First-principles data

crystal & symmetry & functional & magnetization M [Bohr magnetons per atom] \\
\hline
TiMnLiO$_{4}$ & P4$_{3}$22 & r²SCAN & 0.00 \\